Computed values

CoAg2 in Fm-3m was studied in optB86b-vdW (remark: doubtful: it includes the strain energy of another functional's geometry), where its formation energy equals 0.76 eV per atom.
Within revPBE, Cu3SbTe4 in Pm-3m (remark: doubtful: it includes the strain energy of another functional's geometry) is found to have a formation energy of 0.24 eV per atom.
ordered K0.5Li0.5BiO3 in R3m was studied in LDA (remark: doubtful: it includes the strain energy of another functional's geometry), where its formation energy equals -1.19 eV per atom.
Within MACE-MPA-0+D3(BJ) (machine-learned potential), PbZn5S6 in P3m1 is found to have a formation energy of -0.76 eV per atom.
Within PBE+D3, Au3Ag3Ga2 in P-6m2 (remark: doubtful: it includes the strain energy of another functional's geometry) is found to have a formation energy of -0.08 eV per atom.
V3S4Se2 in P-3m1 was studied in PBE (remark: doubtful: it includes the strain energy of another functional's geometry), where its formation energy equals -0.82 eV per atom.
Within r2SCAN, YPb2Ge2 in P-3m1 (remark: doubtful: it includes the strain energy of another functional's geometry) is found to have a formation energy of -0.34 eV per atom.
When ZrTiO4 (Pbcn) is measured, the formation enthalpy is -2024.1 kJ/mol, or -3.4964 eV/atom (298 K). Within r2SCAN, ordered Ti0.5Zr0.5O2 in I41/a (remark: doubtful: it includes the strain energy of another functional's geometry) is found to have a formation energy of -3.55 eV per atom.
Within PBE, Co2PCl in P3m1 (remark: doubtful: it includes the strain energy of another functional's geometry) is found to have a formation energy of -0.03 eV per atom.
Within LDA, Co2AgPd2Si5 in P4mm (remark: doubtful: it includes the strain energy of another functional's geometry) is found to have a formation energy of -0.26 eV per atom.
Within PET-OMat-S (machine-learned potential), La3AlB in Pm-3m is found to have a formation energy of -0.02 eV per atom.
Within PBEsol, Pb2Si6C7Ge in P3m1 is found to have a formation energy of 0.40 eV per atom.
Within PBE+U, Eu2YMn in Pnma is found to have a formation energy of 0.29 eV per atom.
Within LDA, Ga2CS in P3m1 is found to have a formation energy of -0.09 eV per atom.
ordered CoAuIn1.5Al1.5 in Pm was studied in MACE-MPA-0 (machine-learned potential), where its formation energy equals -0.19 eV per atom.
Nb3Cr2N5 in C2/m was studied in PBEsol (remark: doubtful: it includes the strain energy of another functional's geometry), where its formation energy equals -1.00 eV per atom.